Computed values

With HSE06, we obtain for a (10-11) slab of iron monostannide (thickness of about 8 Å, with substitution of the outermost Sn by Pb) a DOS within ~0.2 eV of E<sub>F</sub> of 0.288 states/eV per atom, an electron spin polarization in an energy window around E<sub>F</sub> of 9.36 % and a highest spin moment of any atom of 3.005 μB.
Calculations on the (010) Ag1 Ga1 Sr2 surface [Amm2, no. 38] (slab thickness = 9.1 Å) with HISS (remark: doubtful) yield a DOS within ~0.2 eV of E<sub>F</sub> of 0.557 states/eV per atom.
Calculations on the (110) Mo1 Rh2 Ti3 surface [P4/mmm, no. 123] (slab thickness = 8.8 Å) with LDA yield a DOS within ~0.2 eV of E<sub>F</sub> of 0.928 states/eV per atom.
Calculations on the (001) Cu1 Mg5 Rh6 surface [Immm, no. 71] (slab thickness = 19.4 Å) with r2SCAN yield a DOS within ~0.2 eV of E<sub>F</sub> of 0.864 states/eV per atom.
With r2SCAN, we obtain for the (101) Al4 Co5 Ti1 surface [P4/mmm, no. 123] (slab thickness = 5.6 Å) (remark: doubtful) a DOS within ~0.2 eV of E<sub>F</sub> of 0.477 states/eV per atom, an electron spin polarization in an energy window around E<sub>F</sub> of -0.04 % and a highest spin moment of any atom of 1.786 μB.
Calculations on the (100) surface of In3AsSb2 [Cmc21] (8.7 Å film) with PBEsol yield a DOS within ~0.2 eV of E<sub>F</sub> of 0.377 states/eV per atom.
With r²SCAN+D3(BJ), we obtain for a 2D slab of S6 Sn1 Ta1 Ti1 [Cm, no. 8] (layer number N = 1) a DOS within ~0.2 eV of E<sub>F</sub> of 0.286 states/eV per atom.
Calculations on the (100) Ca1 Co1 Ge2 Ni1 surface [I-4m2, no. 119] (slab thickness = 7.9 Å) with MVS yield a DOS within ~0.2 eV of E<sub>F</sub> of 0.627 states/eV per atom, an electron spin polarization in an energy window around E<sub>F</sub> of -12.48 % and a highest spin moment of any atom of 1.473 μB.
Calculations on the (0001) Pd2 Sc2 Sn1 surface [R-3m, no. 166] (slab thickness = 14.7 Å) with HSE06 yield a DOS within ~0.2 eV of E<sub>F</sub> of 0.523 states/eV per atom.
Calculations on a (10-10) slab of Ba2 S3 Y1 (~14 Å thick, indexed on the ordered crystal's axes, outermost Ba replaced by Sr) with PBEsol yield a DOS within ~0.2 eV of E<sub>F</sub> of 0.330 states/eV per atom.
With LDA, we obtain for Se1 Te1 Zr1 [P6<sub>3</sub>mc, no. 186] a DOS within ~0.2 eV of E<sub>F</sub> of 0.241 states/eV per atom.
With HSE06, we obtain for Al2 Cu1 Hf2 Ni3 [P3m1, no. 156] a DOS within ~0.2 eV of E<sub>F</sub> of 0.254 states/eV per atom.
Calculations on the (10-10) Co2 Ni1 Si3 surface [P-3m1, no. 164] (slab thickness = 13.5 Å) with r2SCAN yield a DOS within ~0.2 eV of E<sub>F</sub> of 0.551 states/eV per atom.
Calculations on the (001) Ag2 Ca1 Mg4 surface [P4<sub>2</sub>/mnm, no. 136] (slab thickness = 4.5 Å) with HSE06 (remark: doubtful) yield a DOS within ~0.2 eV of E<sub>F</sub> of 0.334 states/eV per atom.
With HSE06, we obtain for Co2 Pd1 Pt1 [P4/mmm, no. 123] (remark: doubtful: the cells may be in different spin or electronic states, so their differences needn't come from the stated change) a DOS within ~0.2 eV of E<sub>F</sub> of 0.456 states/eV per atom, an electron spin polarization in an energy window around E<sub>F</sub> of -52.39 % and a highest spin moment of any atom of 2.411 μB.
Calculations on Cu2 Ga1 Y2 [C2/c, no. 15] with r2SCAN yield a DOS within ~0.2 eV of E<sub>F</sub> of 0.562 states/eV per atom.
Calculations on N5 Nb4 [I4/m, no. 87] with PBEsol yield a DOS within ~0.2 eV of E<sub>F</sub> of 0.208 states/eV per atom.
With mBEEF, we obtain for a (10-11) slab of Co1 Pt4 (~7 Å thick ({733} of the parent cubic lattice), outermost Pt replaced by Ir) a DOS within ~0.2 eV of E<sub>F</sub> of 1.319 states/eV per atom, an electron spin polarization in an energy window around E<sub>F</sub> of -10.93 % and a highest spin moment of any atom of 2.117 μB.
With r²SCAN+D3(BJ)-ATM, we obtain for MgPt5Al2 [I4/mmm] a DOS within ~0.2 eV of E<sub>F</sub> of 0.292 states/eV per atom.
Calculations on the (010) Co2 La3 Ni4 surface [C2/m, no. 12] (slab thickness = 4.0 Å) with r²SCAN+rVV10 yield a DOS within ~0.2 eV of E<sub>F</sub> of 0.675 states/eV per atom, an electron spin polarization in an energy window around E<sub>F</sub> of -14.43 % and a highest spin moment of any atom of 1.826 μB.
Calculations on Mn1 Rh2 Sc1 [Fm-3m, no. 225] with PBEsol yield a DOS within ~0.2 eV of E<sub>F</sub> of 0.457 states/eV per atom, a Fermi-surface average of v<sub>F</sub> of 2.799 10⁵ m/s, an electron spin polarization in an energy window around E<sub>F</sub> of 54.56 %, a Hill shear modulus of 73.02 GPa, a Young's modulus E in the Hill approximation of 192.0 GPa and an elastic stiffness constant C<sub>11</sub> of 255.6 GPa.
With SG4, we obtain for the (0001) Ag1 Al4 Cu2 surface [R-3m, no. 166] (slab thickness = 15.3 Å) (remark: doubtful) a DOS within ~0.2 eV of E<sub>F</sub> of 0.318 states/eV per atom.
Calculations on the (10-10) Au1 Mg4 Zn3 surface [R-3m, no. 166] (slab thickness = 5.3 Å) with HSE03 yield a DOS within ~0.2 eV of E<sub>F</sub> of 0.364 states/eV per atom.
With HISS, we obtain for the (110) Ag1 Pd1 Zn2 surface [Fm-3m, no. 225] (slab thickness = 6.5 Å) a DOS within ~0.2 eV of E<sub>F</sub> of 0.324 states/eV per atom.
With r2SCAN, we obtain for a sheet of NbMo2S2Se4 [Cm] (2 layers) a DOS within ~0.2 eV of E<sub>F</sub> of 0.422 states/eV per atom.
Calculations on the (11-20) surface of SrCuGe [P-6m2] (8.3 Å film) with HSE06 yield a DOS within ~0.2 eV of E<sub>F</sub> of 0.699 states/eV per atom.
With HSE03, we obtain for a sheet of Hf3PtS4Te4 [P2/m] (2 layers) a DOS within ~0.2 eV of E<sub>F</sub> of 0.236 states/eV per atom.
With vdW-DF-C09, we obtain for the (11-20) Co3 Ir2 Rh1 surface [P3m1, no. 156] (slab thickness = 3.9 Å) a DOS within ~0.2 eV of E<sub>F</sub> of 1.551 states/eV per atom, an electron spin polarization in an energy window around E<sub>F</sub> of -25.96 % and a highest spin moment of any atom of 1.887 μB.
Calculations on a (110) slab of Ga1 In1 La1 Y1 (thickness of about 8 Å, with substitution of the outermost In by Pb) with PBEsol yield a DOS within ~0.2 eV of E<sub>F</sub> of 0.923 states/eV per atom.
Calculations on the (11-20) Co2 Pt1 Te6 surface [P-31m, no. 162] (slab thickness = 10.0 Å) with HSE03 yield a DOS within ~0.2 eV of E<sub>F</sub> of 0.566 states/eV per atom.
With LDA+U, we obtain for a (10-10) film of WTi2O6 (about 13 Å thick (on the ordered crystal's own axes), with V for the outermost Ti) a DOS within ~0.2 eV of E<sub>F</sub> of 0.513 states/eV per atom, an electron spin polarization in an energy window around E<sub>F</sub> of 1.74 % and a highest spin moment of any atom of 2.047 μB.
Calculations on Al4 Fe3 Mn2 [P-3m1, no. 164] with LDA yield a DOS within ~0.2 eV of E<sub>F</sub> of 0.969 states/eV per atom, an electron spin polarization in an energy window around E<sub>F</sub> of -23.48 % and a highest spin moment of any atom of 1.501 μB.